DFT results

- Si(110) with a single hydrogen atom chemisorbed on each first-layer silicon atom, etch step (*Si)(*SiH)2SiCl + HCl(g) → (*SiH)2SiCl2 + *SiH (HCl breaking the Si-Si back bond), simulation box with 1.25 nm² in-plane area: HSE06-D3(BJ)//r2SCAN+rVV10 with a ωB97M-V cluster correction (remark: not checked against measurements) adsorption energy of the pre-reaction complex (negative if exothermic) -0.17 eV, reaction energy from separated reactants to product -0.50 eV
- α-cristobalite SiO2(101) with 4.9 single silanols per nm², reaction O-SiMe3* + MgCp2 → O-Mg(C5H5)* + Si(C5H5)Me3 (inhibitor's displacement; following O-H* + SiMe3(NMe2) → O-SiMe3* + HNMe2; the grafted Si is bonded to one O of the surface), 1.63 nm² cell: rev-vdW-DF2//r2SCAN+rVV10 (remark: not checked against measurements) precursor-state adsorption energy before reaction (negative = bound) -0.74 eV, reaction energy with both reactants and products at infinite separation 0.42 eV, reaction energy ΔE, separated reactants → separated products, at the most favorable site found 0.34 eV, energy change from separated reactants to products still adsorbed on the surface -0.28 eV, energy cost of desorbing the gaseous product from the surface 0.70 eV